Computed values

Task: estimate the r2SCAN result for an O atom (bonded to 1 In and 2 Ga at 1.83 to 2.21 Å) in amorphous In-Ga oxide (In:Ga = 1:5) (defect-free, quenched sample 4) (remark: such values missed their lab check; a learned potential made the glass).
Answer: ¹⁷O quadrupole coupling constant (C_Q) -4.34 MHz and EFG asymmetry parameter η 0.80

Q: What does HSE06 on r2SCAN geometries give for an O atom (bonded to 3 In and 1 Ga; 3.28 Å from the defect) at an O vacancy (charge +2; the missing O was bonded to 3 In and 1 Ga; nearest metals In at 2.1 Å, In at 2.2 Å, In at 2.6 Å, Ga at 2.6 Å and In at 3.6 Å) in amorphous indium gallium oxide with an atomic In:Ga ratio of 3:1 (remark: such values missed their lab check; a learned potential made the glass)?
A: The ¹⁷O quadrupole coupling constant (C_Q) is 2.44 MHz.

Task: estimate the r2SCAN result for an O atom (neighbours Ga at 1.81 Å (which has 4 O), Zn at 1.92 Å (4 O), Zn at 1.97 Å (4 O); 2.63 Å from the defect) at an O vacancy (charge +2; the missing O was bonded to 2 Ga and 2 Zn; nearest metals Ga at 2.0 Å, Zn at 2.4 Å, Ga at 2.8 Å, Zn at 2.9 Å and Zn at 3.3 Å) in amorphous In-Ga-Zn-O (In:Ga:Zn = 1:4:1) (remark: such values missed their lab check; a learned potential made the glass; the sign means little, as η is near 1).
Answer: ¹⁷O quadrupole coupling constant (C_Q) -2.97 MHz and EFG asymmetry parameter η 0.87

Q: What does LAK on r2SCAN geometries give for an O atom (bonded to 2 In and 1 Ga; 2.85 Å from the defect) at interstitial H (charge -1; as a hydroxyl; nearest metals Zn at 2.6 Å, In at 2.6 Å, In at 2.9 Å, In at 2.9 Å and In at 3.0 Å) in amorphous In-Ga-Zn oxide (In:Ga:Zn = 2:1:2) (remark: such values missed their lab check; a learned potential made the glass; it may ionize in a larger cell; metals trap two of the electrons, and in HSE06 such forms are almost never as stable as charge +1)?
A: The ¹⁷O quadrupole coupling constant (C_Q) is 4.30 MHz.